crystal & space group & case & functional & remark & magnetization M [μ_B/atom] \\
\hline
(0 1 0)-oriented CrZrTaC$_3$ surface & Imm2 & slab thickness = 4.5 Å & HSEsol & - & 0.49 \\
Ca$_2$MnBr$_6$ & C2/m & free-standing 2D crystal, 1L & DFT-LDA & - & 0.56 \\
CoZnSn & - & slab model of the (100) surface, ca. 10 Å thick, in the ordered crystal's own setting, outermost Co sites occupied by Mn & HSE06 hybrid DFT & doubtful: the cells may be in different spin or electronic states, so their differences needn't come from the stated change & 0.78 \\
(10$\bar{1}$0)-oriented ZrCoC surface & P$\bar{6}$2m & slab thickness = 10.3 Å & DFT (PBEsol) & - & 0.11 \\